* Nb-Co compound Nb<sub>2</sub>Co in I4/mcm, no. 140, ε<sub>biax</sub> = +1.5% in the (110) plane: hybrid DFT (HSE06) mean density of states in a window of roughly ±0.2 eV centred on E<sub>F</sub> 0.601 states/eV per atom, strain energy per atom 3.575 meV/atom, mean in-plane stress (negative in compression) 2.406 GPa
* SnGePb6 in P3m1: WC mean density of states in a window of roughly ±0.2 eV centred on E<sub>F</sub> 0.321 states/eV per atom
* yttrium platinum boride YPt<sub>3</sub>B<sub>2</sub> in P6/mmm, no. 191: DFT (r2SCAN) mean density of states in a window of roughly ±0.2 eV centred on E<sub>F</sub> 0.559 states/eV per atom, orientationally averaged unscreened plasma frequency 6.322 eV, bare in-plane plasma frequency ω<sub>p</sub>,ab 4.771 eV, Drude plasma frequency for light polarized along c 8.625 eV, ρ<sub>0λ</sub> averaged over transport directions 9.049 10⁻¹⁶ Ω m², ab-plane ρ × λ 13.40 10⁻¹⁶ Ω m²
* 2H-NbSe2 in P63/mmc, +3% biaxial strain in the (0001) plane: mBEEF mean density of states in a window of roughly ±0.2 eV centred on E<sub>F</sub> 1.027 states/eV per atom
* calcium zinc silicide CaZn<sub>2</sub>Si<sub>2</sub> in P6<sub>3</sub>/mmc, no. 194: HISS (remark: doubtful) mean density of states in a window of roughly ±0.2 eV centred on E<sub>F</sub> 0.346 states/eV per atom
* rubidium fluoride RbF<sub>2</sub> in I4/mmm, no. 139, [100] axis strained by +3%, remaining dimensions unchanged: DFT (PBEsol) mean density of states in a window of roughly ±0.2 eV centred on E<sub>F</sub> 1.261 states/eV per atom, Fermi velocity averaged over the Fermi surface 1.487 10⁵ m/s, strain energy per atom 1.797 meV/atom, stress along the uniaxial loading direction (positive for tension) 1.018 GPa
* Co-Pt-Al compound CoPt<sub>2</sub>Al<sub>4</sub> in R-3m, no. 166, ε<sub>biax</sub> = +2.4% in the (0001) plane: hybrid DFT (HSE06) mean density of states in a window of roughly ±0.2 eV centred on E<sub>F</sub> 0.140 states/eV per atom, strain energy per atom 16.53 meV/atom, mean in-plane stress (negative in compression) 7.429 GPa
* Mo<sub>2</sub>BP in P6<sub>3</sub>/mmc, no. 194, in the Ta<sub>2</sub>BP lattice: OFR2 mean density of states in a window of roughly ±0.2 eV centred on E<sub>F</sub> 0.675 states/eV per atom
* niobium vanadium nitride NbVN<sub>2</sub> in P3m1, no. 156, in the NbAlN<sub>2</sub> lattice: rVV10 mean density of states in a window of roughly ±0.2 eV centred on E<sub>F</sub> 0.687 states/eV per atom, Fermi velocity averaged over the Fermi surface 2.551 10⁵ m/s
* Ba<sub>2</sub>MnZn<sub>2</sub>As<sub>2</sub>O<sub>2</sub> in I4/mmm, no. 139: hybrid DFT (HSE06) mean density of states in a window of roughly ±0.2 eV centred on E<sub>F</sub> 0.032 states/eV per atom, spin polarization near E<sub>F</sub> 53.12 %, highest spin moment of any atom 4.309 Bohr magnetons
* Rh-Ag compound RhAg<sub>4</sub> in I4/m, no. 87, ε_[001] = +1.2%, uniaxial: DFT (PBEsol) mean density of states in a window of roughly ±0.2 eV centred on E<sub>F</sub> 0.481 states/eV per atom, strain energy per atom 0.560 meV/atom, stress along the uniaxial loading direction (positive for tension) 0.977 GPa
* hafnium tungsten antimonide Hf<sub>2</sub>WSb in P4/mmm, no. 123: HSE12s mean density of states in a window of roughly ±0.2 eV centred on E<sub>F</sub> 0.647 states/eV per atom, Fermi velocity averaged over the Fermi surface 4.191 10⁵ m/s